Calculated properties

When magnesium indium telluride in I-4, no. 82 is calculated with HSE, the theoretical least direct gap is 2.01 eV and the theoretical band gap with spin-orbit coupling is 1.71 eV.
We ran HSE on MgZnTeS in P3m1, no. 156 and found that its theoretical least direct gap is 2.46 eV and its theoretical band gap with spin-orbit coupling is 2.16 eV.
We ran HSE on CaSi7N10 in Pc, no. 7 and found that its theoretical least direct gap is 5.23 eV.
When NaGdCu6O8 in Pm-3, no. 200 is calculated with r²SCAN+U, the theoretical least direct gap is 1.21 eV.
We ran HSE on InNbO3 in P1, no. 1 and found that its theoretical least direct gap is 1.65 eV, its theoretical band gap with spin-orbit coupling is 1.12 eV, its density is 5.64 g/cm³ and its energy above competing phases is 69 meV/atom.
When SbAsSe3 in Pnma is calculated with HSE, the theoretical least direct gap is 0.99 eV.
We ran HSE on Ca3Ag2Zn2P4 in P-3m1, no. 164 and found that its theoretical least direct gap is 0.09 eV and its theoretical band gap with spin-orbit coupling is 0.08 eV.
We ran HSE on Mg2CdWO6 in R3, no. 146 and found that its theoretical least direct gap is 4.47 eV, its theoretical band gap with spin-orbit coupling is 4.26 eV, its density is 6.44 g/cm³ and its energy above competing phases is 24 meV/atom.
We ran HSE on Cu2HgSnSe3S in Cm, no. 8 and found that its theoretical least direct gap is 0.43 eV.
We ran HSE on Cu2ZnGeTeSe3 in P1, no. 1 and found that its theoretical least direct gap is 0.97 eV and its theoretical band gap with spin-orbit coupling is 0.85 eV.
When Mg2CdTeSe2 in Cmc21, no. 36 is calculated with HSE, the theoretical least direct gap is 2.78 eV and the theoretical band gap with spin-orbit coupling is 2.59 eV.
When BaAlBO4 in P21/c, no. 14 is calculated with HSE, the theoretical least direct gap is 5.72 eV and the theoretical band gap with spin-orbit coupling is 5.68 eV.